compound, system, method, remark, ε_vert(+2→+1) − E_VBM(Si0.5Ge0.5) [eV], relaxation energy after the vertical transition from charge +2 to +1 [eV], configuration-coordinate difference ΔQ between the +2 and +1 charge states [amu^½ Å]
near-interface V_Ge in a SiO2/Si0.5Ge0.5(001) stack (Si0.5Ge0.5 strained to the Si lattice), "2.0 angstroms inside the Si0.5Ge0.5 from interface 2, at a site with 1 Ge and 3 Si bonds", hybrid DFT (HSE06), one site in one model; one charge is only metastable; the defect moves or rebonds away from this site; not converged with the cell's size; this method missed its lab check, -0.30, 0.30, 4.2